| Compound | Symmetry | Functional | Calculated least direct gap [eV] | Calculated band gap with spin-orbit coupling [eV] | Density [g/cm³] | Energy above competing phases [meV/atom] |
|---|---|---|---|---|---|---|
| BaMg$_{2}$P$_{2}$ | I4/mmm | HSEsol | 1.84 | 1.15 | 3.53 | 34 |